Simulation summary

The band of the wag of SiH2 bonded to C and Si (mixed with the rock of CH3 bonded to Si; one mode per cell) at the reacting site after the step SiH3CH3(g) → SiH2CH3* + H* (at the two atoms of one dimer (bare Si and bare Si)) on clean Si(001)-2×1 (2.4 nm² cell) was studied in DFT (PBEsol) (remark: the product may have lower forms), where its harmonic frequency ω equals 639 cm-1.
Within HSE06 on r2SCAN geometries, a Ga atom (bonded to 5 O; to 6 O without the defect; 2.58 Å from the defect) at an O vacancy (charge +2; the missing O was bonded to 4 Ga; nearest metals Ga at 1.9 Å, Ga at 2.1 Å, Ga at 2.4 Å, Ga at 2.6 Å and Ga at 3.1 Å) in Ga2O3 in the amorphous phase (remark: such values missed their lab check; a learned potential made the glass) is found to have a quadrupole interaction constant C_Q of the ⁷¹Ga nucleus of 17.2 MHz.
Within HSE06 hybrid DFT, C on O's site next to interstitial H in monoclinic HfO2 (space group P21/c) (charge 0, spin 1/2, on the O site with 3 Hf at a mean 2.08 Å, about C1 symmetry, nucleus: Hf with 6 O at 2.03 to 2.27 Å and 1 C at 2.30 Å, 2.3 Å from the atom with the most spin) (remark: this charge is never the stable one) is found to have an integrated spin magnetization in the atom's Voronoi volume of 0.042 electrons, a s contribution to the site's PAW-sphere spin magnetisation of 0.002 electrons, a p contribution to the site's PAW-sphere spin magnetisation of 0.003 electrons and a Nd↑ − Nd↓ in the atom's PAW sphere of 0.033 electrons.
Within r2SCAN+rVV10//PBE0-D3(BJ), the gas-phase reaction MoOI2 → MoOI + I (remark: not checked against measurements) is found to have a ΔrH(298 K) of 306.7 kJ mol⁻¹.
vacant O site in amorphous In–Ga–Zn oxide (In:Ga:Zn = 1:3:2) (average over 3 sites with 1 In + 2 Ga around the O site, EF at the CBM, relative to ½O2) was studied in HSE06 hybrid DFT (remark: a learned potential made the glass; not checked against measurements), where its formation energy in charge state 0 equals 3.85 eV.
Within r2SCAN meta-GGA, LuPdGa (space group Pnma) (c > a > b) is found to have a lattice constant a of 6.743 angstrom, a unit-cell parameter b of 4.397 angstrom and a lattice constant c of 7.537 angstrom.
the reaction acac* + CH3OH* → Hacac* + CH3O* on Mo(110) (Hacac: acetylacetone (enol), acac: acetylacetonate) was studied in harmonic transition-state theory on RPBE//rev-vdW-DF2 (remark: a lower minimum lies just before the saddle), where its log10 of the forward rate coefficient in s⁻¹ per surface site at 200 °C, for unit coverages of the reactants equals 7.7, its log10 of the forward rate coefficient in s⁻¹ per surface site at 300 °C, for unit coverages of the reactants equals 8.3 and its log10 of the forward rate coefficient in s⁻¹ per surface site at 400 °C, for unit coverages of the reactants equals 8.8.
Within LAK on r2SCAN geometries, a Zn atom (with a share of the trapped electrons; neighbours O at 1.97, 2.00 and 2.01 Å; nearest metal Zn at 2.60 Å; 3.12 Å from the defect) at an O vacancy holding one H (charge -1; as H on metal; the missing O was bonded to 1 Ga and 3 Zn; nearest metals Ga at 1.7 Å, Zn at 2.0 Å, Zn at 2.7 Å, Zn at 3.1 Å and Zn at 3.2 Å) in amorphous phase of In-Ga-Zn-O with 1:3:6 cation stoichiometry (remark: such values missed their lab check; a learned potential made the glass; it may ionize in a larger cell; metals trap two of the electrons, and in HSE06 such forms are almost never as stable as charge +1) is found to have a ⁶⁷Zn NMR quadrupolar coupling parameter C_Q of -8.7 MHz and a ηQ of 0.47.
Within r2SCAN ΔSCF on r2SCAN+rVV10 geometries, an N atom (bonded to 2 C and Si, and to Si of the surface; one of 2 alike) of intact adsorbed SiMe2(NMe2)2 on pristine CoSi2(111) terminated by a complete Si–Co–Si triple layer (coverage = 0.91/nm2) (remark: its lab check passed, but had no case like this) is found to have a BE(N 1s) relative to the Fermi edge with single-line experimental calibration of 400.07 eV.
Within r2SCAN meta-GGA, an In atom (bonded to 5 O at 2.09 to 2.21 Å) in amorphous phase of In-Ga-Zn-O with 3:1:1 cation stoichiometry (pristine structure from quench run 4) (remark: such values missed their lab check, which had only other elements; a learned potential made the glass) is found to have a ¹¹⁵In quadrupole coupling C_Q (eQV_zz/h) of 231 MHz and a ηQ of 0.50.
Within r2SCAN+rVV10, 12.5 cat.% Y + 6.25 cat.% Ge co-doped tetragonal ZrO2 (P42/nmc) with compensating O vacancies on 3.12% of O sites (σ = 0, single SQS configuration, Zr26Y4Ge2O62) (remark: not checked against measurements) is found to have a BH of 147 GPa and an isotropic aggregate shear modulus, (GV + GR)/2 of 39 GPa.
Zn-Ti co-doped wurtzite AlN with 16.7% Zn and 16.7% Ti on the cation sites ((0001) film, +3% biaxial strain, one Al32Zn8Ti8N48 SQS) was studied in r2SCAN+rVV10 (remark: not checked against measurements), where its basal-plane static dielectric constant at fixed strain equals 10.60 and its ε∥(0) for E ∥ c at fixed strain equals 14.11.
A freestanding 1.05 nm thick membrane with (110) surface orientation, made of RuAl (space group Pm-3m) (5 atomic planes, ordered array of 7.9 O adatoms per nm² on the upper surface) was studied in r2SCAN meta-GGA (remark: not checked against measurements; magnetic here, unlike the bulk, perhaps spuriously), where its adsorption energy per O atom relative to ½ O2 (negative = bound, no ZPE) equals -3.28 eV.
Within ωB97M-V with measured sublimation enthalpies and rev-vdW-DF2's formation energy of the solid, the reaction Ru(EtCp)2(g) + SiCl4(g) + H2(g) → RuSi(s) + 2 cyclo[C(CHCH3)CHCHCHCH](g) + 4 HCl(g) (remark: this method missed its lab check) is found to have a ΔH(298 K) of reaction of 4.39 eV.
oxygen interstitial defect in a-In-Ga-O, In/Ga = 2/1 (peroxo site (q = 0 geometry), O(1)–In 2.15/2.15 Å, O(2)–Ga 1.93 Å, O(2)–In 2.30 Å, EF = E_CBM, vs. ½O2) was studied in HISS (remark: a learned potential made the glass; not checked against measurements, and a related check on crystals missed; a single hole may be bound too weakly; one site in one model), where its formation energy in charge state -1 equals 0.83 eV.
Within rev-vdW-DF2, the reaction HF* + O* → OH* + F* on Co(0001) is found to have a F–H distance in the transition state, breaking bond of 1.21 angstrom, a H···O distance in the TS geometry (bond making) of 1.18 angstrom, an abs(ν_imag) at the TS, rigid slab of 612 cm-1, a net atomic Bader charges summed over the adsorbate in the transition state of -1.15 e and a zero-point energy contribution to the forward activation barrier of -0.05 eV.